First-principles data

Calculations on PbO (010) [P212121] (8.2 Å thick) with r2SCAN (remark: doubtful: a label or description may not fit the structure that was computed) yield a surface energy γ of 0.28 J m-2.
Calculations on VSn2 (0001) [P6222] (9.7 Å thick) with HSE12 yield a magnetization M of 0.80 μB per atom.
With PBEsol, we obtain for the (100) surface of Na2AgPO4 [I-42m] (9.6 Å film) an IP of 4.69 eV.
With r2SCAN, we obtain for substitutional mercury on the copper site (Hg_Cu) (site 2 of 3) in Ag3Cu3P2S8 [P1] (site fraction 1/6) a total magnetic moment per cell of 0.974 Bohr magnetons and a maximum site-projected spin moment of 0.213 Bohr magnetons.
With HSE06, we obtain for V2CS [P63/mmc] an average DOS within approximately ±0.4 eV of the Fermi level of 0.222 states/eV per atom.
Calculations on FeCuAl (100) [P4/nmm] (7.3 Å thick) with rVV10 yield an average DOS within approximately ±0.2 eV of the Fermi level of 0.569 states/eV per atom, a spin polarization around the Fermi energy of -36.24 % and a maximum site-projected spin moment of 2.728 Bohr magnetons.
With r2SCAN, we obtain for Sc4OsCl4 [C2/c] a separation of the closest pair of atoms of 2.684 Å.
Calculations on PuO [R-3m] with PBEsol yield a maximum site-projected spin moment of 4.220 Bohr magnetons.
Calculations on a (101) film of Ta3WMn2 (about 12 Å thick ({310} on the underlying cubic axes), with Cr for the outermost Mn) with HSE06 yield a calculated bandgap energy of 0.00 eV.
With HSE06, we obtain for CsNa2TaSe3S [Cm] a formation energy per atom of -1.21 eV per atom.
Calculations on a neutral tellurium monovacancy (V_Te) (site 2 of 2) in PdTe2 [Pnma] (24-atom simulation cell, Te-rich chemical potentials) with r2SCAN yield a formation energy of 1.11 eV.
Calculations on substitutional palladium on the zinc site (Pd_Zn) in Cu2ZnSiS4 [Pmn21] (site fraction 1/4) with LDA (remark: doubtful: it includes the strain energy of another functional's geometry) yield a ΔE_sub of 1.80 eV.